Crystal, Symmetry, Theory, Density of states within about 0.2 eV of the Fermi level [states/eV per atom]
Ga3B2P2Sb3, I-4m2, rMS-RPBEl, 0.065
Cu3Au-type Pd3Pb, -, PBEsol+SOC, 0.363